DFT results

Task: estimate the r2SCAN result for GaInAg6Sr2 (space group C2/m).
Answer: N(EF) 0.31 per eV per atom

Q: What does r2SCAN give for Pd2YSrP2 (space group P-3m1)?
A: The daylight transmittance of a 10 nm film is 39 %, the spectral extent of optical hyperbolicity is 0.96 eV and the mean imaginary part of the interband dielectric function from 800 to 2500 nm is 9.5.

Task: estimate the r2SCAN result for AmGa4La3O12 (space group Pm).
Answer: Nv at 300 K 8.4e+20 cm⁻³, spacing between the uppermost valence band and the next one of like spin 0.03 eV and E_VBM − E_VBM(opposite spin) 1.67 eV

Q: What does r2SCAN+U give for Pb4FeSb3O13 (space group R3m)?
A: The energy above hull (E_hull) is 0.0 meV atom⁻¹, the theoretical density is 8.33 g/cm³ and the formation energy per atom including spin-orbit coupling is -1.556 eV per atom.

Q: What does r2SCAN give for Al3PtRh2Zr3 (space group P-62m)?
A: The reflectance at 450 nm is 54 %, the reflectance at 550 nm is 57 %, the reflectance at 633 nm is 60 % and the reflectance at 650 nm is 60 %.

Q: What does r2SCAN+U give for Mn2Tb5O12 (space group C2/m) (remark: 4f levels left out)?
A: The theoretical band gap in the semiconducting spin channel is 2.99 eV.

Q: What does HSE06 give for C13H13NO3S (space group P-1)?
A: The theoretical lowest direct bandgap is 4.79 eV and the theoretical band-gap energy (incl. SOC) is 4.77 eV.

Q: What does r2SCAN give for Sn3Pt2Y3 (space group P-62m)?
A: The N(EF) is 0.41 per eV per atom.